First-principles data

Q: What does RPBE ΔSCF on r²SCAN+rVV10 geometries give for a C atom (in C8H24N4Ta; bonded to 3 H and N; one of 8 alike) of the adsorbed product of the step N-H* + Ta(NMe2)5 → N-Ta(NMe2)4* + HNMe2 on TiN(111) with a full NH adlayer extending the nitrogen sublattice (1.08 nm⁻² coverage) (remark: its lab check passed, but had no case like this; an idealized termination; the product may have lower forms; the hole is probably overscreened in this small cell)?
A: The binding energy of the C 1s photoemission line (zero at the Fermi level, calibrated using one measured line) is 286.16 eV.

Task: estimate the G0W0@ωB97X-D3(BJ)//ωB97X-D3(BJ) result for gaseous Al(MeCp)Me2 (name: dimethyl(methylcyclopentadienyl)aluminium).
Answer: BE of occupied level 1 (levels counted from the highest, degeneracies grouped) 8.1 eV

Q: What does harmonic transition-state theory on r²SCAN+rVV10//rev-vdW-DF2 give for MoO2Br2* dissociation to MoO2Br* + Br* on CO/Mo(110) with 10.7 CO species/nm² (cell cross-section 1.12 nm^2) (remark: the same calculation in rev-vdW-DF2 missed its lab check on clean surfaces' barriers; the saddle has no imaginary mode on a rigid slab; any barrier to entering the layer is left out; may be too fast, as any rise to the separated fragments isn't counted)?
A: The common logarithm of the reaction probability per surface collision from the gas phase at 300 °C, layer blocking not included is 0.0.

Q: What does rev-vdW-DF2 give for an adlayer of NO on Al/Cu-terminated θ-CuAl2(101) (1.41 nm² cell) (remark: not checked against measurements; at best metastable in rev-vdW-DF2)?
A: The ΔE_ads per adsorbate (mean, 0.7 nm^-2, negative = exothermic) is -3.11 eV.

Task: estimate the r²SCAN on r²SCAN+rVV10 geometries result for 2H-WSe2 (P63/mmc) with Fe on 4.17% of the W sites (6.7×10²⁰ cm⁻³) (bulk layered crystal, periodic array of neutral dopants, at the undoped r2SCAN+rVV10 lattice, site symmetry -6m2, no spin-orbit coupling) (remark: not checked against measurements; another form is close in energy, and other methods may prefer it; the valence band edge is ill-defined).
Answer: mean energy of the 2nd-lowest spin-minority Fe d-like level in the CB above the VB edge 2.00 eV, energy of the bottom of the second-lowest minority-spin iron d level in the conduction band above the valence-band maximum 1.90 eV, upper edge of the second-lowest spin-minority Fe d level lying in the CB, above E_VBM 2.06 eV, occupancy of the second-lowest spin-minority Fe d band inside the conduction band 0.0 % and on-site Fe weight of the 2nd-lowest minority-spin Fe d state in the CB 57 %

Task: estimate the HSE06 result for Os on Al's site in α-Al2O3 [R-3c] (charge 0, spin 1/2, about C3 symmetry, nucleus: O with 3 Al at 1.84 to 2.03 Å and 1 Os at 2.04 Å, 2.04 Å from the atom with the most spin, mean of 3 alike).
Answer: Fermi contact hyperfine coupling a_iso of ¹⁷O -1.99 MHz, A_dip(¹⁷O) (A∥ = A_iso + 2A_dip) -4.56 MHz, ¹⁷O NQCC 3.07 MHz, EFG asymmetry (V_xx − V_yy)/V_zz 0.67, N↑ − N↓ in the atom's Voronoi cell 0.028 electrons and l = 1 component of the spin population in the atom's PAW sphere 0.013 electrons

Q: What does B2GP-PLYP-D3(BJ)//ωB97X-D3(BJ) give for the gas-phase dissociative ionization TiCl4(thf) + e⁻ → TiCl4⁺ + C4H8O + 2 e⁻ (thf: tetrahydrofuran) (remark: not checked against measurements)?
A: The thermochemical threshold E_th(0 K) is 11.94 eV.

Task: estimate the TASK on r²SCAN geometries result for P-4m2 InAlP2 doped with 1.4×10²¹ cm⁻³ Zn (12.5% of the Al sites) (ordered alloy phase, periodic dopants in the neutral charge state, undoped r2SCAN lattice vectors, spin-orbit effects omitted) (remark: the same calculation in HSE06 missed its lab check).
Answer: c-axis optical effective mass of the pure host with the Fermi level rigidly shifted to give the same hole density 0.706 m0 and conductivity effective mass perpendicular to c for the undoped host with rigid bands at the same hole concentration 0.662 m0

Task: estimate the DD-PBE0 on HSE06 geometries result for F on O's site next to N on O's site in rutile SnO2 [P42/mnm] (charge +1, spin 1/2, about C2v symmetry, nucleus: Sn with 5 O at 2.03 to 2.07 Å and 1 N at 2.15 Å, 2.15 Å from the atom with the most spin) (remark: the isotropic part lacks core polarization).
Answer: isotropic component of the tin-119 hyperfine tensor 241 MHz and A_dip(¹¹⁹Sn) (A∥ = A_iso + 2A_dip) 8.38 MHz

Q: What does rev-vdW-DF2 give for adsorbed Ir(C2H4)(acac) on the iridium (100) surface (acac: acetylacetonate)?
A: The longest C-O bond length in the adsorbate is 1.39 Å.

Q: What does rev-vdW-DF2 give for the band of the C-H stretch of CH3 bonded to C (the lower in wavenumber of 2 such; one mode per cell) at the reacting site before the step Et* + H* → C2H6 (earlier: C2H6 dissociates at a bond to H) on clean Rh(111) (supercell cross-section 1.0 nm²) (remark: such values missed their lab check in r2SCAN+rVV10)?
A: The harmonic frequency ω is 2701 cm⁻¹.

Task: estimate the RPBE at r²SCAN's lattice result for La on Zr's site next to Si on Hf's site in HfZrO4 [Pc] (polar orthorhombic phase, Hf and Zr in alternate (001) planes, charge -1, C1 symmetry, local vibrational mode: the 3rd highest of 3) (remark: its lab check passed, but had no case like this; may lie within the host's longitudinal optical band).
Answer: harmonic frequency ω 783 cm⁻¹

Task: estimate the HSE06//r²SCAN+rVV10 result for a single Na adatom supported on a MoS2 monolayer sheet (remark: the same calculation in r2SCAN+rVV10 missed its lab check on barriers; the program warned about an electronic state).
Answer: lowest hopping diffusion barrier 0.112 eV

Q: What does RPBE//r²SCAN+rVV10 give for the reaction HF(g) → HF(surface, split or whole) on initially bare rutile GeO2(110), after adsorbing 1.9 HF per nm² (1.07 nm² cell) (remark: not checked against measurements; sensitive to the slab's thickness)?
A: The mean ΔE_rxn from zero up to this coverage is -1.09 eV and the avg. reaction energy, initial coverage 0.9 nm⁻², final coverage as stated is -1.08 eV.

Q: What does optB86b-vdW on r²SCAN geometries give for Ca diffusion by exchange with a vacancy in TiB2 [P6/mmm] (substitutional on the Ti site, paired with V_Ti) (remark: not checked against measurements; activation energies built on it missed their lab check)?
A: The in-plane migration barrier, (001) plane is 5.73 eV, the upper limit on the migration energy for diffusion in all three dimensions is 9.29 eV and the E_saddle,max (solute hops) − E_min (solute–vacancy pair) is 3.49 eV.

Q: What does r2SCAN give for C_i in Nb2N [P-31m] (other low-energy geometry: C_N with the ejected host N off-lattice, C–Nb coordination number 6, C offset 0.03 Å from the nearest ideal N site) (remark: rough, from a coarse k-mesh)?
A: The relaxation volume ΔV_rel is 4.3 Å^3.

Task: estimate the r2SCAN result for an O atom (bonded to 1 In, 2 Ga and 1 Zn; 2.88 Å from the defect) at an O vacancy (charge +2; the missing O was bonded to 1 In, 1 Ga and 1 Zn; nearest metals Zn at 2.2 Å, In at 2.4 Å, Ga at 2.7 Å, Ga at 3.2 Å and Ga at 3.8 Å) in amorphous indium gallium zinc oxide with an atomic ratio of In:Ga:Zn = 1:4:1 (remark: not checked against measurements; a learned potential made the glass; without the cell's charged background, about 0.2 eV higher per unit of positive charge; with the core hole its sign may differ).
Answer: O 1s binding energy shift in the initial-state approximation, relative to the O mean in the pristine film 0.83 eV and initial-state chemical shift of the O 1s XPS binding energy from the same atom's defect-free value 0.26 eV

Q: What does HSE06 on r²SCAN geometries give for an H atom (neighbours Ga at 1.61 Å (which has 3 O), Zn at 1.67 Å (3 O); nearest O at 2.42 and 2.56 Å) at an O vacancy holding one H (charge +1; as H on metal; the missing O was bonded to 2 Ga and 1 Zn; nearest metals Ga at 1.5 Å, Ga at 2.1 Å, Zn at 2.3 Å, Ga at 3.3 Å and Ga at 3.4 Å) in Ga-Zn-O in the amorphous phase (Ga:Zn at. ratio 1:1) (remark: such values missed their lab check, which had only other elements; a learned potential made the glass)?
A: The quadrupolar coupling C_Q(²H) is 0.079 MHz and the electric-field-gradient (EFG) asymmetry η is 0.45.

Task: estimate the r2SCAN result for an O atom (bonded to 3 In and 1 Zn; 3.99 Å from the defect) at an O vacancy holding two H (charge +2; as one H on metal and a hydroxyl; the missing O was bonded to 1 In and 2 Zn; nearest metals Zn at 1.9 Å, Zn at 2.0 Å, In at 2.1 Å, In at 3.3 Å and Ga at 3.4 Å) in amorphous indium gallium zinc oxide with an atomic ratio of In:Ga:Zn = 3:1:2 (remark: not checked against measurements; a learned potential made the glass; without the cell's charged background, about 0.2 eV higher per unit of positive charge; with the core hole its sign may differ).
Answer: O 1s binding energy shift in the initial-state approximation, relative to the O mean in the pristine film 0.25 eV and initial-state chemical shift of the O 1s XPS binding energy from the same atom's defect-free value 0.37 eV

Task: estimate the LDA result for a bilayer of GaSe-type GaInS2 (S-In-Ga-S from the bottom) on PtSe2 in AbC BccB stacking (anion positions in capital letters, lowest plane first, strained to remove the lattice mismatch) (remark: not checked against measurements).
Answer: energy relative to AbC AbbA stacking 6.87 meV per unit cell, perpendicular distance between facing atomic planes of neighbouring layers 2.920 Å, potential step ΔV (upper minus lower vacuum) 374.4 mV, in-plane rigid-layer mode frequency 14.1 cm⁻¹ and interlayer breathing frequency ω_LB in the rigid-layer model 28.8 cm⁻¹

Task: estimate the LAK on r²SCAN geometries result for an In atom (bonded to 6 O; 2.59 Å from the defect) at interstitial H (charge +1; as a hydroxyl; nearest metals In at 2.4 Å, Zn at 2.5 Å, Zn at 2.6 Å, In at 2.6 Å and In at 2.6 Å) in amorphous In-Ga-Zn oxide (In:Ga:Zn = 3:1:1) (remark: such values missed their lab check, which had only other elements; a learned potential made the glass).
Answer: quadrupole coupling constant C_Q of ¹¹⁵In 134 MHz

Q: What does optB88-vdW//rev-vdW-DF2 give for the reaction 9 Ni2Al3(s) + Ni(PF3)4(g) → 4 AlF3(s) + 19 NiAl(s) + 4 AlP(s) (remark: this method missed its lab check, putting depositions too far uphill)?
A: The electronic energy of reaction is -23.24 eV, the Δ_rG at 200 °C, p_i = 1 bar for every gas is -21.97 eV, the Δ_rG at 300 °C, p_i = 1 bar for every gas is -21.71 eV and the Δ_rG at 400 °C, p_i = 1 bar for every gas is -21.44 eV.

Task: estimate the HSE06 result for the Y_Ti–N_O complex in anatase TiO2 [I41/amd] (q = -1, S = 1/2, approximately C_2v symmetry) (remark: this charge is never the stable one).
Answer: total spin-up minus spin-down population of the N atoms 0.86 electrons, total spin-up minus spin-down population of the O atoms 0.17 electrons, total spin-up minus spin-down population of the Ti atoms -0.04 electrons and total spin-up minus spin-down population of the Y atoms 0.01 electrons

Task: estimate the HSE06 result for near-interface N_O in an a-Al2O3/a-InGa3Zn2O8 stack (layer: amorphous InGa3Zn2O8, distance from interface 1: 0.2 Å, bonded atoms: 1 Al + 1 Ga + 1 Zn) (remark: one site in one model; the glass itself may hold the carrier; includes a wider rearrangement of the stack; not converged with the cell's size; this method missed its lab check; includes rebonding).
Answer: ΔQ (+2/0) 25.4 amu^½ Å